| crystal | space group | theory | bulk elastic modulus [GPa] |
|---|---|---|---|
| Hf₄AlN₂ | Cmcm, orthorhombic | r2SCAN+rVV10 | 188 |
| HfSnO3 | R-3 | r2SCAN | 30 |
| MnSc₂O₄ | Fd-3m, cubic | r2SCAN+U | 157 |
| Ti₂Ta₂C₂Sb | P6₃/mmc, hexagonal | r2SCAN | 196 |
| lithium bismuthate | Pnna, orthorhombic | r2SCAN+rVV10 | 92 |
| Rb₃BiSe₃ | P2₁3, cubic | r2SCAN+rVV10 | 14 |
| Hf2MnOs | Fm-3m | r2SCAN | 170 |
| SrHf₂₀S₁₂ | P2/m, monoclinic | r2SCAN | 116 |
| ordered Sr₀.₂₅Ca₀.₇₅Lu₂O₄ | Pmn2₁, orthorhombic | r2SCAN | 129 |
| Zn₃Rh₂GeO₈ | C2/m, monoclinic | r2SCAN | 187 |
| Hf3Ti2N6 | R-3m | PBEsol | 243 |
| WSi₂O₇ | P42₁2, tetragonal | r2SCAN | 83 |
| Zr4Mn3Fe3Co2 | Amm2 | r2SCAN | 129 |
| Ba3GaO | Pm-3m | r2SCAN | 36 |
| Mg₃Pd₂₀Si₆ | I4/mmm, tetragonal | r2SCAN | 145 |
| Ta₅Sn₂C₄ | P-3m1, trigonal | r2SCAN | 83 |
| La₆Th₂O₈Te₅ | I4/mmm, tetragonal | r2SCAN | 63 |
| ScZr₃C₄ | Pm-3m, cubic | r2SCAN | 213 |
| HgMnTeO₆ | P312, trigonal | r2SCAN | 130 |
| ordered In₀.₇₅Ga₀.₂₅Sb | P-43m, cubic | r2SCAN+rVV10 | 48 |
| Ra₄CuAsS₃ | P-3m1, trigonal | r2SCAN | 44 |
| Sn4TeS3 | R3 | r2SCAN+rVV10 | 25 |
| Cs₅Cu₂In₂ReSe₁₀ | C2/c, monoclinic | r2SCAN+rVV10 | 17 |
| RbAl₇O₂N₆ | I-4m2, tetragonal | r2SCAN+rVV10 | 160 |
| Nb₃SeS₃ | P2₁/m, monoclinic | r2SCAN+rVV10 | 94 |
| NiPdP4 | P-1 | r2SCAN+rVV10 | 124 |
| NdNi4B | Imma | r2SCAN | 165 |
| CsNaLiSb | R-3m | r2SCAN+rVV10 | 11 |
| calcium ferrite-type strontium indate | - | r2SCAN | 147 |
| Na₂LiBa₄AgTe₄F₄ | P-4m2, tetragonal | r2SCAN+rVV10 | 39 |
| Li₇O₃F | P-3m1, trigonal | r2SCAN | 80 |
| TlCoFe₂Te₃ | P2₁/m, monoclinic | r2SCAN | 34 |